First-principles data

At the r²SCAN+rVV10 level, the reaction O-H* + MoO2Cl2 → O-MoO2Cl* + HCl at a full inhibitor layer of dichlorodimethylsilane (bound by SiMe2Cl2 + H* → SiC2H6Cl* + HCl; 3.6 per nm²), less one molecule per cell, on amorphous Al2O3 with 7.2 OH/nm² (1.11 nm² supercell) (remark: one patch of a glass that a learned potential made; the slab has a lower form) shows a reacting H-Cl distance at the transition state of 1.41 Å, a reacting Mo-O distance at the transition state of 1.95 Å, a reacting O-H distance at the transition state of 1.48 Å and a reacting Mo-Cl distance at the transition state of 2.76 Å. At the r²SCAN+rVV10 level, the reaction O-H* + HfCl4 → O-HfCl3* + HCl at a full inhibitor layer of butyltrihydroxysilane (bound by Si(nBu)(OH)3 + H* → SiC4H11O2* + H2O; 2.8 per nm²), less one molecule per cell, on amorphous SiO2 with 4.1 OH/nm² (1.45 nm² supercell) (remark: one patch of a glass that a learned potential made; the slab has a lower form) shows a reacting H-Cl distance at the transition state of 1.41 Å, a reacting Hf-O distance at the transition state of 2.11 Å, a reacting O-H distance at the transition state of 1.47 Å and a reacting Hf-Cl distance at the transition state of 2.68 Å.